{"compound": "CaMgAl2Si2N6", "space_group": "Pc", "method": "DFT-r2SCAN", "modulus of elasticity in shear [GPa]": 85, "E [GPa]": 219}
{"compound": "Mg6ScZr5N12", "space_group": "P2/m", "method": "DFT-r2SCAN", "magnetic moment per atom [Bohr magnetons per atom]": 0.00}
{"compound": "InVO4", "space_group": "Cmcm", "method": "DFT-HSE06", "calculated band gap [eV]": 4.70}
{"compound": "SrVSi2O6", "space_group": "C2/c", "method": "r2SCAN+U", "magnetic moment per atom [Bohr magnetons per atom]": 0.00}
{"compound": "MgHf(BO3)2", "space_group": "R-3", "method": "r2SCAN+U, scaled to measurement", "Mn²⁺ emission energy (r2SCAN+U) [eV]": 1.93}
{"compound": "Fe2W3O12", "space_group": "Pbcn", "method": "r2SCAN+U", "bulk modulus K [GPa]": 37}
{"compound": "Hf2BN", "space_group": "R3m", "method": "DFT-r2SCAN", "volumetric mass density [g cm⁻³]": 12.74, "decomposition energy (negative if stable) [meV per atom]": 56, "atomisation energy per atom [eV atom⁻¹]": 7.28, "electronic density of states at the Fermi level N(EF) [per eV per atom]": 0.41}
{"compound": "rhombohedral Bi2Se3", "space_group": "R-3m", "method": "rev-vdW-DF2", "magnetic moment per atom [Bohr magnetons per atom]": 0.00}